Computed values

crystal & case & theory & remark & result \\
\hline
gaseous OsI4 & name: osmium tetraiodide & PBE0-D3(BJ)//ωB97X-D3(BJ) & not checked against measurements; probably a little low, as the bonds to iodine come out too short & EA_v 2.65 eV; vertical detachment energy (VDE) of the anion 3.75 eV \\
gaseous Ni(CO)2(PH3) & name: dicarbonyl(phosphine)nickel & ωB97M-V//ωB97X-D3(BJ) & not checked against measurements; the double hybrid and the other functionals disagree & EA_v 0.23 eV \\
gaseous SiOFBr & name: bromofluorooxosilicon & B2GP-PLYP-D3(BJ)//ωB97X-D3(BJ) & not checked against measurements & EA_v 0.48 eV; AEA 1.76 eV; vertical detachment energy (VDE) of the anion 2.99 eV \\
gaseous Zr(SH)2 & name: bis(sulfanyl)zirconium & B2GP-PLYP-D3(BJ)//ωB97X-D3(BJ) & not checked against measurements; a ground state's spin is unsure; spin-contaminated & EA_v 1.22 eV \\
gaseous IrOCl2 & name: dichlorooxoiridium & ωB97M-V//ωB97X-D3(BJ) & not checked against measurements; includes a large, rough spin-orbit shift & EA_v 2.62 eV \\
gaseous GeHI3 & name: triiodogermane & CCSD(T)//ωB97X-D3(BJ) & not checked against measurements; probably a little low, as the bonds to iodine come out too short & EA_v 1.01 eV; vertical detachment energy (VDE) of the anion 2.74 eV \\
gaseous TaI & name: tantalum monoiodide & r2SCAN-D4//ωB97X-D3(BJ) & not checked against measurements; includes a large, rough spin-orbit shift; a ground state's spin is unsure; not a one-electron transition, so may not be a spectrum's first strong band; probably a little low, as the bonds to iodine come out too short & EA_v 1.39 eV \\
gaseous HfCpMe & name: (cyclopentadienyl)(methyl)hafnium & B2GP-PLYP-D3(BJ)//ωB97X-D3(BJ) & not checked against measurements; spin-contaminated & EA_v 0.38 eV; AEA 0.42 eV; vertical detachment energy (VDE) of the anion 0.42 eV \\
gaseous C6F12O & name: perfluoro(2-methyl-3-pentanone) & PBE0-D3(BJ)//ωB97X-D3(BJ) & not checked against measurements & EA_v 1.08 eV; vertical detachment energy (VDE) of the anion 2.48 eV \\
gaseous FeH(CO)2 & name: dicarbonylhydridoiron & ωB97M-V//ωB97X-D3(BJ) & not checked against measurements; a ground state's spin is unsure; spin-contaminated & EA_v 1.04 eV \\
gaseous CoF(CO) & name: carbonylfluorocobalt & r2SCAN-D4//ωB97X-D3(BJ) & not checked against measurements; the double hybrid and the other functionals disagree & EA_v 1.50 eV; vertical detachment energy (VDE) of the anion 1.90 eV \\
gaseous BH2(CF3) & name: (trifluoromethyl)borane & PBE0-D3(BJ)//ωB97X-D3(BJ) & not checked against measurements & EA_v 0.80 eV; AEA 1.08 eV; vertical detachment energy (VDE) of the anion 1.34 eV \\